Simulation summary

O-terminated TiN(111) with 1 ML O on the sites of the next N layer and H on 1/3 of the O atoms, reaction CoCp(CO)2 → Co(C5H5)(CO)* + CO (CoCp(CO)2 = dicarbonyl(cyclopentadienyl)cobalt), A = 0.93 nm² per cell by optB88-vdW//r2SCAN+rVV10 (remark: r2SCAN+rVV10 missed its lab check on barriers; a lower path may exist; a structure isn't fully relaxed) => activation barrier from the adsorbed state 1.90 eV, energy of the transition state with respect to the separated reactants 0.87 eV
aminated monoclinic HfO2(001), with 3.8 bridging NH2 and 3.8 bridging OH per nm², reaction Ru(EtCp)2 → Ru(EtCp)* + EtCp* (Ru(EtCp)2 = bis(ethylcyclopentadienyl)ruthenium), 1.06 nm² cell, gas at 10 Pa by transition-state theory on r2SCAN+rVV10 (remark: this method missed its lab check on sticking probabilities; a lower path may exist; crowded by its periodic images; the product can fall back, so it assumes a further step that takes 1 s; the slab has a lower form; with estimated vibrations) => log10 of the net turnover frequency in s⁻¹ at 150 °C, neglecting competing reactions -36.5, log10 of the net turnover frequency in s⁻¹ at 250 °C, neglecting competing reactions -32.2, log10 of the net turnover frequency in s⁻¹ at 350 °C, neglecting competing reactions -29.2, log10 of the net turnover frequency in s⁻¹ at 450 °C, neglecting competing reactions -27.1
H-covered Si₀.₅Ge₀.₅(100)-(2×1) in which both atoms of every dimer carry one H each, B2H6 adsorbed, 10 Pa gas pressure, 1.22 nm² cell by transition-state theory on ωB97M-V//r2SCAN+rVV10 (remark: not checked against measurements; one random arrangement of the alloy) => log₁₀ of the equilibrium fractional surface coverage of the undissociated molecule at 250 °C, reactions excluded -8.1
clean Ru(0001), reaction CoCp2 → Co(C5H5)* + C5H5* (CoCp2 = bis(cyclopentadienyl)cobalt) at a full inhibitor layer of acetic acid (bound by AcOH → C2H3O2* + ½ H2; 7.6 per nm²), 10 Pa gas pressure, 1.57 nm² cell by transition-state theory on optB88-vdW//r2SCAN+rVV10 (remark: not checked against measurements; an inhibitor lifts off the surface, over an unknown barrier; from a constrained structure, not a true saddle; includes a rearrangement of the surface; the inhibitors move aside, over an unknown barrier; with estimated vibrations) => log k (base 10, k in s⁻¹) for the surface reaction from the adsorbed state at 250 °C -34.5
SiOCH, modeled as methylated amorphous SiO₂ with 2.8 Si-CH₃ and 1.4 OH per nm², TiI4 adsorbed on a full inhibitor layer of (dimethylamino)trimethylsilane (bound by SiMe3(NMe2) + H* → SiC3H9* + C2H7N; 0.7 per nm²), A = 1.45 nm² per cell by transition-state theory on r2SCAN+rVV10 (remark: not checked against measurements; one patch of a glass that a learned potential made; the slab may have a lower form; with estimated vibrations) => log10 of the rate constant for non-dissociative desorption in s⁻¹ at 250 °C 12.9
amorphous Si3N4 with 4.3 NH2 and 4.3 NH per nm², carrying the product of Ru(PhEt)(Et-chd) → Ru(PhEt)* + Et-chd, reaction Ru(PhEt)* + H2 → RuH(PhEt·H)*, 1.16 nm² cell, gas at 10 Pa by transition-state theory on optB88-vdW//r2SCAN+rVV10 (remark: not checked against measurements; a lower path may exist; a spin crossing wasn't calculated; includes a rearrangement of the surface; its edge-sharing tetrahedra may be unusually reactive; its electronic state is in doubt; one patch of a glass that a learned potential made; the path runs on past a lower product; the precursor's own reaction is doubtful; the product can fall back, so it assumes a further step that takes 1 s; the reference surface relaxed to a lower form; the slab has a lower form; the surface rearranged as it relaxed) => log10 of the net turnover frequency in s⁻¹ at 150 °C, neglecting competing reactions -8.4, log10 of the net turnover frequency in s⁻¹ at 250 °C, neglecting competing reactions -6.7, log10 of the net turnover frequency in s⁻¹ at 350 °C, neglecting competing reactions -5.6, log10 of the net turnover frequency in s⁻¹ at 450 °C, neglecting competing reactions -5.4
clean RuO₂(110), HfCl4 adsorbed on a full inhibitor layer of aniline (bound by aniline → C6H6N* + H*; 1.7 per nm²), A = 1.18 nm² per cell by r2SCAN+rVV10 (remark: r2SCAN+rVV10's magnetism here may be an artefact) => nearest-neighbour distance from the molecule's Cl to inhibitor H 2.40 angstrom, d_min(Cl_molecule–Ru_surface) 2.52 angstrom, d_min(Hf_molecule–O_surface) 1.91 angstrom, elevation of the precursor's Hf above the highest non-hydrogen atom of the undisturbed layer -1.0 angstrom, Q_Bader(adsorbate) -0.13 e
clean W(110), reaction C9H13O3Si* + H2O → SiPh(OMe)3 + OH* at a full inhibitor layer of trimethoxy(phenyl)silane (bound by SiPh(OMe)3 → SiC9H13O3* + ½ H2; 1.3 per nm²), 10 Pa gas pressure, 1.48 nm² cell by transition-state theory on optB88-vdW//r2SCAN+rVV10 (remark: r2SCAN+rVV10 missed its lab check on layers' densities and losses; a higher saddle may lie on the way; crowded by its periodic images; includes a rearrangement of the surface; some of the layer's molecules broke further as it was packed) => activation energy for reaction out of the adsorbed state from the Arrhenius equation at 250 °C 0.79 eV, log k (base 10, k in s⁻¹) for the surface reaction from the adsorbed state at 250 °C 5.0
clean Cu(111), reaction HfCp2Me2 → Hf(C5H5)2Me* + Me* (HfCp2Me2 = bis(cyclopentadienyl)dimethylhafnium) at a full inhibitor layer of pyridine (bound by pyridine → C5H4N* + ½ H2; 4.7 per nm²), less one molecule per cell,, 10 Pa gas pressure, 1.48 nm² cell by transition-state theory on optB88-vdW//r2SCAN+rVV10 (remark: not checked against measurements; from a constrained structure, not a true saddle; its electronic state is in doubt; the product can fall back, so it assumes a further step that takes 1 s; with estimated vibrations) => log10 of the net turnover frequency in s⁻¹ at 150 °C, neglecting competing reactions -17.5, log10 of the net turnover frequency in s⁻¹ at 250 °C, neglecting competing reactions -16.9, log10 of the net turnover frequency in s⁻¹ at 350 °C, neglecting competing reactions -16.4
bare Mo(110), MoCl5 adsorbed on a full inhibitor layer of pinacolborane (bound by HBpin → BC6H12O2* + ½ H2; 2.6 per nm²), less one molecule per cell,, 1.54 nm² cell by transition-state theory on optB88-vdW//r2SCAN+rVV10 (remark: not checked against measurements; its electronic state is in doubt; with estimated vibrations) => log10 of the rate constant for non-dissociative desorption in s⁻¹ at 250 °C -46.9, log10 of the rate constant for non-dissociative desorption in s⁻¹ at 400 °C -32.4, log10 of the rate constant for non-dissociative desorption in s⁻¹ at 550 °C -23.3
amorphous Al₂O₃ with 7.2×10¹⁴ OH/cm², reaction O-[C4H11Si]* + MoO2Cl2 → O-MoOCl2(O[C4H11Si])* at a full inhibitor layer of butylsilane (bound by SiH3(nBu) + H* → SiC4H11* + H2; 2.7 per nm²), less one molecule per cell,, A = 1.11 nm² per cell by HSE06-D3(BJ)//r2SCAN+rVV10 (remark: not checked against measurements; one patch of a glass that a learned potential made; the slab has a lower form) => adsorbed-product state energy with respect to the isolated reactants -1.30 eV